## intermetallic Ti6ZnSn in #123, -0.75% biaxial strain in the (001) plane
PET-MAD-S 1.6 (machine-learned potential) results
E(ε) − E(0): 0.403 meV per atom
average of the two in-plane principal stresses (tension taken as positive): -0.475 GPa

## Y3MnAl3SiGe in #174, spins alternating (10-11) planes
HISS results
net magnetization: 0.00 μB per atom

## K3AsP2 in #15, +1.6% uniaxial strain along [100], other dimensions held
DFT-r2SCAN results
electron band mass: 2.79 m₀

## calcium titanium oxide (CaTi2O5) in #2
rigid-ion Morse (force field) results
minimum optical phonon frequency ω_min at the Γ point (imaginary modes negative): 110.5 cm-1